Computed values

Calculations on Pd8Cr (100) (space group I4/mmm) (slab thickness = 4.1 Å) with HSE06 (remark: not the ground state; doubtful) yield a work function φ of 4.4 eV. With r²SCAN, we obtain for GaCoMo4Se5S3 (space group Cm) a volume per atom of 19 Å³/atom. With HSE06, we obtain for a Hg atom occupying a Cd lattice site in stannite CCdTS (space group I-42m) (sublattice concentration 1/4) a calculated largest energy gap near the Fermi level of 0.960 eV and a calculated ε(lowest unoccupied) − ε(highest occupied) of 0.960 eV. Measurements on undoped Cu2CdSnS4 (I-42m) find an optical gap of 1.37 eV. With PBEsol, we obtain for Be2Ge2PSb2As (space group P1) a Voigt–Reuss–Hill shear modulus of 46.72 GPa, a modulus of elasticity (Hill average) of 114.2 GPa, a largest normal-mode wavenumber at the simulation cell's Brillouin-zone center of 587.9 cm-1, an energy of mixing ΔE_mix (reference states: Be2Ge2PAs3 and Be2Ge2PSb3, both in space group C2) of 3.863 meV/atom, a ν (Hill average) of 0.223 and a longitudinal wave velocity of the polycrystalline aggregate of 5.139 km/s. Calculations on a neutral Ni vacancy (4-fold site) in Ca2PdNi3As4 (space group P-4m2) (30-atom cell) with PBEsol yield an electronic density of states near the Fermi level (within about 0.4 eV) of 0.510 states/eV per atom. With PBEsol, we obtain for a neutral vacancy on the Pd sublattice in PdPtSi (space group Pnma) (24-site supercell) an electronic density of states near the Fermi level (within about 0.4 eV) of 0.222 states/eV per atom. Calculations on Bi2Ir (space group C2/m) with r²SCAN yield a volume per atom of 27 Å³/atom. With HSE06, we obtain for a Sb atom occupying a Te lattice site (next to 3 Na, 1 Sr and 2 Th) in ThSrNa2Te4 (space group P2/m) (sublattice concentration 1/16) a lattice parameter a of 7.929 Å, a lattice constant b of 4.618 Å, a lattice constant c of 8.050 Å, a ⟨d⟩ from the doped site to its 6 NNs of 3.282 Å and a volume change per atom of 0.286 %.